Computed values

When CdSc$_2$S$_4$ (space group Fd$\bar{3}$m) is calculated with DFT-PBE, the formation enthalpy is -1.58 eV atom⁻¹.